DFT results

Ba5Gd8Co4O21 [I4/m, tetragonal] was studied in r2SCAN+U, where its theoretical band gap E_g equals 2.71 eV.

Within HSE06, C8H2O4Br4 [C2/m, monoclinic] is found to have a theoretical band gap E_g of 4.40 eV.

Within HSE06, Ta3VSe8 [R-3m, rhombohedral] is found to have a theoretical band gap E_g of 0.00 eV.

Within HSE06, AgZrO(AsO4) [C2/c, monoclinic] is found to have a theoretical band gap E_g of 3.85 eV.

SnV2(PO4)3 [C2, monoclinic] was studied in HSE06, where its theoretical band gap E_g equals 1.97 eV.

Within HSE06, Pt12In3Sb [P4/mmm, tetragonal] is found to have a theoretical band gap E_g of 0.00 eV.

Within HSE06, LiYZnP2 [P3m1, trigonal] is found to have a theoretical band gap E_g of 1.07 eV.

Within HSE06, K2HfTe3O12 [R-3m] is found to have a theoretical band gap E_g of 3.47 eV.

RaBi2O6 [P-31m, trigonal] was studied in HSE06, where its theoretical band gap E_g equals 2.65 eV.

Within r2SCAN+rVV10, CsTl2PaBr8 [P2/m, monoclinic] is found to have a theoretical band gap E_g of 1.19 eV.

KZnCrTe3 [P21/m] was studied in HSE06, where its theoretical band gap E_g equals 0.82 eV.

MnAlF5 [Immm] was studied in HSE06, where its theoretical band gap E_g equals 6.03 eV.

BaPtBr4 [I-4m2, tetragonal] was studied in HSE06, where its theoretical band gap E_g equals 2.80 eV.

Within HSE06, SrPb2O2Br2 [C2/m] is found to have a theoretical band gap E_g of 3.38 eV.

Within r2SCAN+rVV10, C9H10N2S [P-1, triclinic] is found to have a theoretical band gap E_g of 2.61 eV.

Within HSE06, InIrO4 [P2/c] is found to have a theoretical band gap E_g of 0.74 eV.